HfMo2Si2C5 in P3m1, trigonal by vdW-DF3-opt2 -> density of states within about 0.2 eV of the Fermi energy 0.368 states/eV per atom
rhombohedral As2Te3, -3% uniaxial strain along [0001] by rVV10 -> calculated E_gap 0.00 eV [measured: unstrained As2Te3 (amorphous): optical gap = 0.83 eV (300 K, liquid quenched)]
Pt2Au in I4/mmm, tetragonal by PET-OMat-S (machine-learned potential) -> wavenumber of the lowest-lying optical phonon at the Brillouin zone centre (negative if imaginary) 74.59 cm^-1
Cs2BaZn2Se4 in C2/m, monoclinic by r²SCAN (remark: doubtful) -> hole eff. mass (directional harmonic avg.) 1.017 mₑ